Computed values

Calculations on a surface O atom (bonded to Si, and to Hf of the adsorbate; 0.4 Å below the adsorbate-free surface's top heavy atom) beside the adsorbed product of the step O-Hf(C5H5)(NMe2)2* + O3 → O-Hf(NMe2)2(C5H5O3)* (earlier: HfCp(NMe2)3 binds at O-H and loses NMe2 as HNMe2) on (101) surface of α-cristobalite SiO2 with a single-silanol density of 4.9 nm⁻² (coverage 0.61 per nm²) with PBEsol ΔSCF on r2SCAN+rVV10 geometries (remark: its lab check passed, but had no case like this; the product may have lower forms) yield a BE(O 1s) relative to E_vac of the surface prior to adsorption (single-line experimental calibration) of 536.77 eV and an O 1s chemical shift referenced to the substrate's own O 1s line of -1.17 eV.
Calculations on a surface O atom (bonded to 3 Hf, and to Hf of the adsorbate; 1.0 Å below the adsorbate-free surface's top heavy atom) beside the adsorbed product of the step (O)2Hf(NEtMe)2* + H2O → (O)2Hf(NEtMe)(OH)* + HNEtMe (earlier: Hf(NEtMe)4 binds at O-H and loses NEtMe as HNEtMe, then the grafted group loses NEtMe as HNEtMe to another O-H) on hydroxylated (-111) surface of monoclinic HfO2 with 2.3 terminal and 2.3 bridging OH groups per nm² (coverage 0.76 per nm²) with HSE06 ΔSCF on r2SCAN+rVV10 geometries (remark: its lab check passed, but had no case like this; the product may have lower forms) yield a BE(O 1s) relative to E_vac of the surface prior to adsorption (single-line experimental calibration) of 535.39 eV and an O 1s chemical shift referenced to the substrate's own O 1s line of 0.19 eV.